Task: estimate the scalar-relativistic ωB97M-V result for a pair of neutral Ne and V atoms in vacuum (lowest state found, referenced to the free atoms) (remark: not checked against measurements).
Answer: interaction energy at a separation of 0.4 Å 1002.3 eV, interaction energy at a separation of 0.45 Å 713.7 eV, interaction energy at a separation of 0.5 Å 512.2 eV, interaction energy at a separation of 0.6 Å 278.7 eV, interaction energy at a separation of 0.7 Å 164.5 eV and interaction energy at a separation of 0.8 Å 104.3 eV

Q: What does LAK on r2SCAN geometries give for a Zn atom (bonded to 3 O; to 4 O without the defect; 2.73 Å from the defect) at interstitial H (charge -1; as H on metal; nearest metals Zn at 1.6 Å, Zn at 1.7 Å, Zn at 2.7 Å, Zn at 3.0 Å and Zn at 3.0 Å) in amorphous In-Ga-Zn-O (In:Ga:Zn = 1:3:6) (remark: such values missed their lab check; a learned potential made the glass; usually not the lowest form at this charge; the sign means little, as η is near 1)?
A: The ⁶⁷Zn quadrupole coupling C_Q (eQV_zz/h) is 42.1 MHz.

Task: estimate the LC-ωPBE-D3(BJ)/SMD//B3LYP-D4 result for the aqueous oxidation of the Si-Si bond of Si(OH)3-SiH3 (a cluster model of silicon) by H2O2 with HCl (3 further explicit waters, etchant at 1 mol/L, its parts already together, multistep oxidation) (remark: this method missed its lab check).
Answer: reactant-complex free energy at 25 °C, referenced to the free reactants 7.2 kJ mol⁻¹, Gibbs free energy change at 25 °C from the separated reactants to transition state 1 (Si-O bond-forming step) 59.8 kJ mol⁻¹, ΔG(INT1, adduct) at 25 °C relative to separated reactants 51.0 kJ mol⁻¹, Gibbs free energy of the second transition state (H transfer) relative to the separated reactants at 25 °C 51.7 kJ mol⁻¹, relative free energy at 25 °C of the adduct formed as the second intermediate, with the sum of the isolated reactants set to zero 55.1 kJ mol⁻¹ and Gibbs energy of the third transition state relative to the separated reactants (Si-O forms, Si-Si breaks, O-O breaks and H transfer, 25 °C) 107.0 kJ/mol

Q: What does scalar-relativistic r2SCAN give for an isolated pair of neutral K and V atoms (lowest electronic state found, relative to the separate atoms) (remark: not checked against measurements)?
A: The interaction energy at a separation of 0.2 Å is 8404.8 eV, the interaction energy at a separation of 0.25 Å is 5325.0 eV, the interaction energy at a separation of 0.3 Å is 3496.2 eV, the interaction energy at a separation of 0.35 Å is 2384.7 eV, the interaction energy at a separation of 0.4 Å is 1670.5 eV and the interaction energy at a separation of 0.45 Å is 1203.7 eV.